DFT results

r2SCAN gives the (100) surface of LaCu2P2 (P4/nmm) (6.3 Å film) a work function Φ of 3.89 eV.
LDA predicts that Ga₂Se₃S₂ (#8) has a computed energy gap of 1.80 eV.
r2SCAN gives Re replacing Ca in rock-salt calcium oxide (site fraction 1/16) (remark: doubtful: differences from other cells or methods may come from unequal k-meshes, smearings or other settings) a maximum site-projected spin moment of 0.725 μ_B.
vdW-DF3-opt2 gives the (101) Hf₄FePt surface (#124) (d_slab = 6.3 Å) (remark: doubtful: it includes the strain energy of another functional's geometry) a surface energy per unit area of 2.12 J m-2.